Calculated properties

When the reaction Ru(EtCp)2 → Ru(EtCp)* + EtCp* (Ru(EtCp)2 = bis(ethylcyclopentadienyl)ruthenium) at a full inhibitor layer of aniline (bound by aniline → aniline*; 3.3 per nm²) on amorphous HfO₂ slab terminated by 6.7 F per nm² (1.19 nm² cell) is calculated with r2SCAN+rVV10 (remark: not checked against measurements; from a constrained structure, not a true saddle; one patch of a glass that a learned potential made; the slab has a lower form), the E_TS − E(separated reactants) is 3.79 eV and the reaction barrier from the adsorbed state is 4.64 eV.